cubic RbNiF3 (Pm-3m); r2SCAN+U; theoretical lowest direct bandgap: 5.05 eV; theoretical electronic band gap Eg with SOC included: 4.95 eV
CaCN2 (R-3m); r²SCAN; theoretical lowest direct bandgap: 4.82 eV
CdZn4Se4S (I-4); HSE06; theoretical lowest direct bandgap: 2.32 eV
Mg3ZnSe4 (Pmn21); r2SCANh; theoretical lowest direct bandgap: 3.53 eV; theoretical electronic band gap Eg with SOC included: 3.42 eV; ρ: 3.72 g/cm3; energy above the convex hull of competing phases: 10 meV per atom
LiBaSb (P63/mmc); HSE06; theoretical lowest direct bandgap: 1.46 eV
BiScTe3 (R3m); HSE06; theoretical lowest direct bandgap: 1.44 eV
RbSbTeO6 (Imma); HSE06; theoretical lowest direct bandgap: 3.16 eV
Sr2P2S6 (P21/c); HSE06; theoretical lowest direct bandgap: 4.27 eV